{"compound": "octafluorocyclobutane adsorbed on bare α-Al2O3(0001)", "system": "0.73 intact molecules per nm²", "method": "r2SCAN+rVV10", "deformation energy of the surface [eV]": 0.06, "deformation energy of the adsorbate [eV]": 0.07, "interaction energy of the deformed adsorbate and surface [eV]": -0.81, "nonlocal dispersion term of the adsorption energy [eV]": -0.33}
{"compound": "(10-14)-oriented NiCl₂ surface", "system": "ligand transfer Cl* + Si(CH3)3(NMe2) → NMe2* + SiCl(CH3)3, which hands NMe2 to a top Ni atom (originally bonded to 5 Cl), simulation cell with a 1.44 nm² cross-section parallel to the surface", "method": "RPBE//r2SCAN+rVV10", "remark": "not checked against measurements; includes a rearrangement after desorption; its electronic state is in doubt", "desorption energy of the gaseous product [eV]": -1.12}
{"compound": "interstitial C at the coincidence interface of C54 TiSi2(001) with Ta-terminated WC-type TaN(0001)", "system": "one solute per 1.38 nm² of interface, 7:19 surface-cell match, rotation angle 4.2°, TaN under -1.2% and -1.8% in-plane strain, a shortest, c longest", "method": "GGA-PBEsol", "remark": "the same calculation in r2SCAN missed its lab check; an idealized interface, with no sites tried inside the TaN; the conductor would break within itself first", "Rice-Wang change in the work of separation per solute atom (negative if embrittling) (solute on the TiSi2 fracture surface) [eV]": -0.09}
{"compound": "Mo adatom (single) on Mo(110), top layer Mo_3Ge in composition", "method": "transition-state theory on RPBE with r2SCAN+rVV10's prefactor", "remark": "not checked against measurements; the added element's arrangement is assumed", "rate per path of hopping in the easiest direction (25 °C) [s⁻¹]": 0.0079, "rate per path of hopping in the easiest direction (100 °C) [s⁻¹]": 6.1, "rate per path of hopping in the easiest direction (250 °C) [s⁻¹]": 12000, "rate per path of hopping in the easiest direction (400 °C) [s⁻¹]": 790000}
{"compound": "Ni(iPr-amd)2 adsorbed on Ni-terminated δ-Ni2Si(100) (axes b < a < c)", "system": "iPr-amd: N,N'-diisopropylacetamidinate", "method": "rev-vdW-DF2", "remark": "this method missed its lab check on binding energies", "harmonic free energy of adsorption at 10 Pa (200 °C) [eV]": -1.44, "harmonic free energy of adsorption at 10 Pa (300 °C) [eV]": -1.07, "harmonic free energy of adsorption at 10 Pa (400 °C) [eV]": -0.71}
{"compound": "wurtzite GaN with Zn on 8.33% of the cation sites and Ge on 8.33% of the cation sites", "system": "stress-free, one quasi-random Ga40Zn4Ge4N48 cell", "method": "r2SCAN+rVV10", "mean Born effective charge of Ga (perpendicular to c) [e]": 2.65, "mean Born effective charge of Ga (along c) [e]": 2.78, "mean Born effective charge of Zn (perpendicular to c) [e]": 1.88, "mean Born effective charge of Zn (along c) [e]": 2.04, "mean Born effective charge of Ge (perpendicular to c) [e]": 3.11, "mean Born effective charge of Ge (along c) [e]": 3.22}
{"compound": "wurtzite AlN", "space_group": "P63mc", "system": "Mg on Al's site, charge 0, spin 1/2, about C3v symmetry, nucleus: N with 3 Al at 1.91 Å and 1 Mg at 2.25 Å, with the most spin", "method": "r2SCAN on HSE06 geometries", "remark": "in a test radical the isotropic part was over 25% off the all-electron value", "isotropic ¹⁴N hyperfine coupling a [MHz]": 30.7, "axial ¹⁴N hyperfine coupling b (A∥ = a + 2b) [MHz]": 26.6}
{"compound": "amorphous SiO2 with 4.1 OH per nm²", "system": "reaction OH* + BuSH → SBu* + H2O (BuSH = butanethiol), 1.45 nm² cell", "method": "r2SCAN+rVV10", "remark": "this method missed its lab check on barriers; one patch of a glass that a learned potential made; the slab has a lower form", "activation barrier (from the adsorbed state) [eV]": 1.61, "transition-state energy (relative to the separated reactants) [eV]": 0.67}
{"compound": "breakup of free WCl₅(NH₂)⁺ into the NH₂⁺ fragment ion and its neutral partner WCl₅", "method": "ωB97M-V//ωB97X-D3(BJ)", "remark": "not checked against measurements", "dissociation energy at 0 K [eV]": 3.74}
{"compound": "gas-phase dissociation Me2SO → CH3SO + CH3", "system": "parent molecule: dimethyl sulfoxide", "method": "CCSD(T)//ωB97X-D3(BJ)", "remark": "not checked against measurements", "bond dissociation energy at 0 K [eV]": 2.25}
{"compound": "amorphous In-Ga-Zn-O (In:Ga:Zn = 3:1:1)", "system": "14 Ga atoms, quenched, defect-free, sample ID 4", "method": "r²SCAN", "remark": "not checked against measurements; a learned potential made the glass", "standard deviation over atoms of the initial-state Ga 1s shift [eV]": 0.28, "lowest initial-state Ga 1s binding-energy shift (relative to their mean) [eV]": -0.62, "highest initial-state Ga 1s binding-energy shift (relative to their mean) [eV]": 0.52}
{"compound": "CHCHCHC* + O* → CCHCHC* + OH* step on the (111) surface of Rh", "method": "rev-vdW-DF2", "C-H distance in the transition state (breaking bond) [Å]": 1.42, "H-O distance in the transition state (forming bond) [Å]": 1.30, "magnitude of the transition state's imaginary frequency (rigid slab) [cm-1]": 1710, "net Bader charge on the adsorbate in the transition state [e]": -1.17, "zero-point correction to the forward barrier [eV]": -0.15}
{"compound": "TiN(111), with a full layer of NH in the places of the next N", "system": "reaction N-H* + SiMe3(NMe2) → N-SiMe3* + HNMe2 (first ligand exchange), cell cross-section 0.93 nm² parallel to the surface", "method": "r2SCAN+rVV10", "length of the new Si-N bond in the product [Å]": 1.77}
{"compound": "the reaction AlH(EtCp)* → AlH* + (EtCp)* on Al-terminated RuAl(100)", "method": "rev-vdW-DF2", "remark": "DFT didn't follow the whole path", "Al-C distance in the transition state (breaking bond) [Å]": 2.49, "magnitude of the transition state's imaginary frequency (rigid slab) [cm-1]": 55, "net Bader charge on the adsorbate in the transition state [e]": -0.97, "zero-point correction to the forward barrier [eV]": -0.06}
{"compound": "adlayer of RhCp on Si-terminated MnP-type RhSi(011) (axes b < a < c)", "system": "1.58 nm² of surface per periodic cell", "method": "rev-vdW-DF2", "work function (0.6 per nm²) [eV]": 4.32, "mean Bader charge per adsorbate (0.6 per nm²) [e]": -0.23, "work function (1.3 per nm²) [eV]": 4.10, "mean Bader charge per adsorbate (1.3 per nm²) [e]": -0.28, "work function (1.9 per nm²) [eV]": 3.97, "mean Bader charge per adsorbate (1.9 per nm²) [e]": -0.30}
{"compound": "gas-phase ion-pair formation e⁻ + C6F14 → n-C3F7⁺ + n-C3F7⁻ + e⁻", "system": "parent molecule: perfluorohexane", "method": "ωB97M-V//ωB97X-D3(BJ)", "remark": "not checked against measurements", "thermochemical threshold energy at 0 K [eV]": 10.66}